Compound & System & Functional & Remark & Result \\
\hline
H-saturated Si(100)-(2×1) dimer surface, one H per dimer atom & reaction Si-H* + HfBr4 → Si-HfBr3* + HBr (ligand exchange on a hydrogen-ended surface), 1.18 nm² cell & transition-state theory on HSE06-D3(BJ)//r2SCAN+rVV10 & not checked against measurements; the products lie above the transition state & log10 of the rate constant of crossing the barrier in s⁻¹ (from the adsorbed state, 300 °C) -0.4; log10 of the rate constant of crossing the barrier in s⁻¹ (from the adsorbed state, 400 °C) 1.7 \\
silanol-terminated SiO$_2$(101) in the α-cristobalite structure, α$_{OH}$ = 4.9 OH/nm² (single silanols only) & reaction O-AlEt2* + H2O + H2O → O-AlEt(OH)* + C2H6 + H2O (co-reactant's ligand exchange; following O-H* + AlEt3 → O-AlEt2* + C2H6; the grafted Al is bonded to one O and one OH of the surface), 1.63 nm² cell & transition-state theory on rev-vdW-DF2//r2SCAN+rVV10 & r2SCAN+rVV10 missed its lab check on barriers & log10 of the rate constant of crossing the barrier in s⁻¹ (from the adsorbed state, 100 °C) 4.6; log10 of the rate constant of crossing the barrier in s⁻¹ (from the adsorbed state, 200 °C) 6.1; log10 of the rate constant of crossing the barrier in s⁻¹ (from the adsorbed state, 300 °C) 7.1; log10 of the rate constant of crossing the barrier in s⁻¹ (from the adsorbed state, 400 °C) 7.8 \\
(2×1) phase of Cl-covered Si(001) & reaction P(SiH3)3(g) + Cl* → P(SiH3)2* + SiH3Cl(g) (exchange with a surface group; the two bonds swap partners) at a surface Ge atom next to Si, 2.36 nm² cell & transition-state theory on ωB97M-V//r2SCAN+rVV10 & not checked against measurements & log10 of the rate constant of crossing the barrier in s⁻¹ (from the adsorbed state, 800 °C) 5.4; log10 of the rate constant of crossing the barrier in s⁻¹ (from the adsorbed state, 1000 °C) 6.0 \\